{"formula": "W(110) (clean surface)", "case": "bis(cyclopentadienyl)dimethylhafnium adsorbed on a full inhibitor layer of ethanol (bound by EtOH → C2H5O* + ½ H2; 6.7 per nm²), 1.48 nm² supercell", "xc": "transition-state theory on rev-vdW-DF2//r2SCAN+rVV10", "remark": "not checked against measurements; with estimated vibrations", "common logarithm of k_des in s⁻¹ for the molecularly adsorbed species leaving intact at 150 °C": 12.7}
{"formula": "non-crystalline SiO₂ with 4.1 surface OH groups per square nanometer", "case": "trichloro(cyclopentadienyl)hafnium adsorbed on a full inhibitor layer of (dimethylamino)trimethylsilane (bound by SiMe3(NMe2) + H* → SiC3H9* + C2H7N; 2.8 per nm²), 1.45 nm² supercell", "xc": "transition-state theory on optB88-vdW//r2SCAN+rVV10", "remark": "not checked against measurements; one patch of a glass that a learned potential made; the slab has a lower form; with estimated vibrations", "common logarithm of k_des in s⁻¹ for the molecularly adsorbed species leaving intact at 150 °C": 10.0, "common logarithm of k_des in s⁻¹ for the molecularly adsorbed species leaving intact at 250 °C": 11.5, "common logarithm of k_des in s⁻¹ for the molecularly adsorbed species leaving intact at 350 °C": 12.5}
{"formula": "amorphous Si3N4 with 4.3 NH2 and 4.3 NH per nm²", "case": "Mo(CO)6 adsorbed on a full inhibitor layer of pivalic acid (bound by tBuCOOH + NH2* → C5H9O2* + NH3; 3.4 per nm²), 1.16 nm² cell", "xc": "transition-state theory on optB88-vdW//r2SCAN+rVV10", "remark": "not checked against measurements; one patch of a glass that a learned potential made; the slab has a lower form; with estimated vibrations", "common logarithm of k_des in s⁻¹ for the molecularly adsorbed species leaving intact at 150 °C": 11.8, "common logarithm of k_des in s⁻¹ for the molecularly adsorbed species leaving intact at 250 °C": 12.7}
{"formula": "pristine TiN(100)", "case": "tetrakis(dimethylamido)zirconium adsorbed on a full inhibitor layer of aniline (bound by aniline → C6H6N* + ½ H2; 4.5 per nm²), less one molecule per cell,, 1.78 nm² supercell", "xc": "transition-state theory on rev-vdW-DF2//r2SCAN+rVV10", "remark": "not checked against measurements; with estimated vibrations", "common logarithm of k_des in s⁻¹ for the molecularly adsorbed species leaving intact at 150 °C": 12.5}